Computed values

zinc-blende aluminum phosphide in F-43m, No. 216, tantalum on the aluminum site, q = +2, without phonon-carrier scattering | PBEsol (partly with r2SCAN force constants) + T-matrix and Boltzmann transport (remark: the same calculation in r2SCAN missed its lab check on dopants that give free carriers; the defect's scattering is probably a little low; from a small supercell, whose images affect the defect strongly) | defect density threshold for 10% suppression of κph at T = 300 K: 1.2e+18 per cm³ | defect density threshold for 50% suppression of κph at T = 300 K: 3.4e+19 per cm³
bixbyite In2O3 in Ia-3, interstitial Ni, charge +4, no free-carrier scattering | HSE06 (partly with r2SCAN force constants) + T-matrix and Boltzmann transport (remark: the same calculation in r2SCAN missed its lab check on dopants that give free carriers; the defect's scattering is probably a little low) | defect density threshold for 10% suppression of κph at T = 300 K: 1.1e+19 per cm³ | defect density threshold for 50% suppression of κph at T = 300 K: 1.9e+20 per cm³